Computed values

α-lithium aluminum hexafluoride, evaluated at temperature T = 300 K | r²SCAN | κ<sub>L</sub>: 2.5 W/m·K | lattice thermal conductivity κ<sub>pure</sub> of isotopically pure material: 2.5 W/m·K | lattice thermal conductivity κ<sub>L</sub> for 100 nm grains: 2.3 W/m·K | thermal diffusivity of the lattice: 0.73 mm²/s | C<sub>V</sub>: 3.45 MJ/(m³ K) | anharmonic linewidth/frequency (heat-capacity-weighted, %): 5.3